First-principles data

oxygen on Pd_ML/Rh/Ru(0001) by BEEF-vdW (VASP, free layers: 2, k points: 12, layers: 4) -> O adsorption energy at 1/4 ML coverage -0.67 eV, work-function change Δφ at 1/4 monolayer 0.83 eV
O adsorbed on monolayer Ag on Os(0001) under +1.6% strain by r2SCAN (VASP, free layers: 2, k points: 12, layers: 4) -> O adsorption energy at 1/4 ML coverage -0.47 eV
oxygen on Ce(111) by the mean of r2SCAN and BEEF-vdW -> O adsorption energy at 1/4 ML coverage -5.44 eV, energy change ΔE for reversing the order of the top two layers beneath an oxygen adlayer 0.00 eV atom⁻¹
oxygen on Fe(110) at +3% strain by the mean of r2SCAN and BEEF-vdW -> O adsorption energy at 1/4 ML coverage -3.45 eV, differential O adsorption energy from 1/4 to 1/2 ML -2.43 eV, differential O adsorption energy from 1/2 to 1 ML -1.47 eV, work-function change Δφ at 1/4 monolayer 0.58 eV, ω$_{⊥}$ of adsorbed O at θ = 1/4 ML 461 cm^-1, energy change ΔE for reversing the order of the top two layers beneath an oxygen adlayer 0.00 eV atom⁻¹
oxygen on a monolayer of Pt on Au on Pd(111) by the mean of r2SCAN and BEEF-vdW (remark: a layer is far from its own lattice) -> O adsorption energy at 1/4 ML coverage -1.02 eV, ω$_{⊥}$ of adsorbed O at θ = 1/4 ML 473 cm^-1, energy change ΔE for reversing the order of the top two layers beneath an oxygen adlayer 0.38 eV atom⁻¹
adsorbed oxygen on a single-layer Mo skin on W(110) by BEEF-vdW (VASP, free layers: 2, k points: 12, layers: 4) -> O adsorption energy at 1/4 ML coverage -4.14 eV, ω$_{⊥}$ of adsorbed O at θ = 1/4 ML 468 cm^-1
adsorbed oxygen on a single-layer Ni skin on Co(0001) by the mean of r2SCAN and BEEF-vdW -> O adsorption energy at 1/4 ML coverage -2.15 eV, differential O adsorption energy from 1/4 to 1/2 ML -1.19 eV, differential O adsorption energy from 1/2 to 1 ML 0.29 eV, work-function change Δφ at 1/4 monolayer 1.02 eV, ω$_{⊥}$ of adsorbed O at θ = 1/4 ML 496 cm^-1, energy change ΔE for reversing the order of the top two layers beneath an oxygen adlayer -0.12 eV atom⁻¹
O-covered Re(0001) by BEEF-vdW (VASP, free layers: 2, k points: 12, layers: 4, spin orbit: False) -> O adsorption energy at 1/4 ML coverage -3.46 eV, ω$_{⊥}$ of adsorbed O at θ = 1/4 ML 526 cm^-1
O adsorbed on monolayer Ru on Os/Pd(111) under +4% strain by PET-MAD (a learned potential) -> O adsorption energy at 1/4 ML coverage -3.81 eV, differential O adsorption energy from 1/4 to 1/2 ML -3.39 eV, differential O adsorption energy from 1/2 to 1 ML -2.68 eV, ω$_{⊥}$ of adsorbed O at θ = 1/4 ML 452 cm^-1
O adsorbed on monolayer Ti on Re(0001) under +3% strain by r2SCAN (our DFT code, free layers: 2, k points: 12, layers: 4) -> O adsorption energy at 1/4 ML coverage -6.85 eV
oxygen on Tc_ML/Pt/Pd(111) by HSE06 (our DFT code, cutoff ev: 520, free layers: 2, k points: 16, layers: 4) -> O adsorption energy at 1/4 ML coverage -3.96 eV, work-function change Δφ at 1/4 monolayer -0.21 eV
+5.5%-strained copper (111) surface with adsorbed O atoms by the mean of r2SCAN and BEEF-vdW -> O adsorption energy at 1/4 ML coverage -1.81 eV, differential O adsorption energy from 1/4 to 1/2 ML -0.7 eV, differential O adsorption energy from 1/2 to 1 ML 0.71 eV, work-function change Δφ at 1/4 monolayer 1 eV, energy change ΔE for reversing the order of the top two layers beneath an oxygen adlayer 0.00 eV atom⁻¹